Task: estimate the DFT-PBEsol result for Sn incorporated on the Ga sublattice in zinc-blende gallium antimonide (F4̄3m, #216) (q = +1) (remark: the host's gap nearly or wholly closes in this functional).
Answer: on-site force constant of Sn (in any direction) 8.7 eV/Å²

Task: estimate the DFT-PBEsol result for Sn incorporated on the In sublattice in ZB indium phosphide (q = +1).
Answer: on-site force constant of Sn (in any direction) 10.4 eV/Å²